Computed values

DFT-PBEsol run on CrAl3 [I4/mmm], +2% axial strain in the [001] direction (remark: not the ground state) finished: cell volume per atom = 14.5 Å^3/atom
HSE06+D3(BJ) run on C13H17Cl2N5O2Pt [P-1] finished: calculated band-gap energy = 2.59 eV
DFT-r2SCAN run on ordered SrSe0.25Te0.75 [Cmmm], -1.2% axial strain in the [100] direction finished: cell volume per atom = 35.8 Å^3/atom
sX-LDA run on HRhS2 [Pmn2_1], (010) biaxial strain, ε_∥ = +1.6%, ε_⊥ = 0 (remark: doubtful: the k-points may have missed a band edge, or a crossing of bands) finished: calculated band-gap energy = 1.34 eV
r2SCAN0 run on ordered Cd0.125Hg0.875S0.625Se0.375 [P3m1] finished: calculated band-gap energy = 0.91 eV
evGW@r2SCAN run on RbLiWO4 [P6_3] finished: calculated E_g (direct) = 7.731 eV
rSCAN run on NbSiSe [P4/nmm], biaxially strained by +0.8% in the (001) plane finished: density of states within about 0.2 eV of the Fermi energy = 0.400 states/eV per atom
DFT (LDA) run on BaMg2La [Fm-3m] finished: wavenumber of the lowest-lying optical phonon at the Brillouin zone centre (negative if imaginary) = 93.31 cm-1
DFT-PBEsol run on ordered Hf0.5Zr0.5Fe2 [F-43m], +2% uniaxial deformation along [001], cell otherwise fixed finished: mean nearest-neighbor separation = 2.576 Å, distance from hafnium to the closest atom in its first coordination shell = 2.862 Å, longest Hf–X distance (X = first-shell neighbor) = 3.005 Å
RPA@r2SCAN run on NaTaF6 [R-3m] finished: formation enthalpy = -3.15 eV/atom
DFT-HSE06 run on Y3CoGaS7 [P6_3], spin polarisation off finished: calculated band-gap energy = 0.00 eV
MVS run on Ruddlesden-Popper Sr2SnO4 [I4/mmm], at 1.5 GPa finished: effective mass of electrons = 0.37 m₀
DFT-PBEsol run on Ta2NbSiC4 [P3m1] (remark: without LO-TO splitting) finished: highest Γ-point phonon frequency = 717 cm-1
DFT-HSE06 run on VIr4Pd3 [I4/mmm] finished: cell volume per atom = 14.0 Å^3/atom
DFT-PBEsol run on PbHg3S2Se2 [Pmm2], Amm2 order finished: formation enthalpy = -0.19 eV/atom
r2SCAN+D3(BJ) run on N [P6_3/mmc], 1.5 GPa finished: median energy of optical transitions = 11.75 eV